Q: What does r2SCAN give for Sc3AgAl3Sn2 in P-62m?
A: The absorption cross section per particle volume (C_abs/V) for a small sphere immersed in water, 400 to 700 nm is 13 μm²/μm³ and the absorption cross section per particle volume (C_abs/V) for a small sphere immersed in water, 700 to 1350 nm is 4.2 μm²/μm³.

Q: What does r2SCAN give for Zr2CuAs in P2_1/m?
A: The dNN(Cu–As) is 2.43 Å and the dNN(Zr–Cu) is 2.75 Å.

Q: What does r2SCAN give for Ti2Ga3Al3 in Pmmm?
A: The λ at the reflectance dip is 650 nm and the reflectance at the dip is 44 %.

Q: What does r2SCAN shifted to the HSE06 gap give for Gd2Cu2O2TeSe in P4mm?
A: The computed absorption threshold measured from the band-gap energy is 0.25 eV, the direct optical absorption onset E_onset at 10 μm⁻¹ is 3.06 eV, the α_dir(589 nm) is 0.41 per μm and the theoretical maximum power conversion efficiency of a 0.5 μm thick solar cell from direct absorption is 17.3 %.